First-principles data

The (10-11) surface of V4AlGeC2 in P-6m2 was studied in DFT (r2SCAN), where its surface energy equals 2.3 J/m2.

Within r²SCAN+rVV10, an ordered Mg₀.₂Zn₀.₈Se(132) slab in I4̄, No. 82 is found to have a surface energy of 0.6 J/m2.

Within DFT (r2SCAN), a TiTa₂Mo(110) slab in F4̄3m, No. 216 is found to have a surface energy of 2.4 J/m2.

The (310) surface of Ca3Cu4Zn4 in Immm was studied in DFT (r2SCAN), where its surface energy equals 0.9 J/m2.

Within r²SCAN+rVV10, a Ta₃NbB(131) slab in Cmcm, No. 63 is found to have a surface energy of 3.2 J/m2.

a CdSnGeAsP(101̄) slab in P1, No. 1 was studied in DFT (r2SCAN), where its surface energy equals 0.7 J/m2.

Within DFT (r2SCAN), an Ag₅Au₄Zn₂(102̄) slab in P1̄, No. 2 is found to have a surface energy of 1.0 J/m2.

Within DFT (r2SCAN), an ordered ZnSe₀.₇₅S₀.₂₅(331) slab in P4̄3m, No. 215 is found to have a surface energy of 0.6 J/m2.

a CuAu-type In₀.₅Ga₀.₅As(110) slab was studied in r²SCAN+rVV10, where its surface energy equals 0.9 J/m2.

Within r²SCAN+rVV10, a Zr₂CuGe₄(061) slab in Cmcm, No. 63 is found to have a surface energy of 1.6 J/m2.

Within r²SCAN+rVV10, an As₂TeSe₂(401) slab in C2/m, No. 12 is found to have a surface energy of 0.2 J/m2.

a MoCr₂(211) slab in Fd3̄m, No. 227 (non-spin-polarized) was studied in r²SCAN+rVV10, where its surface energy equals 3.7 J/m2.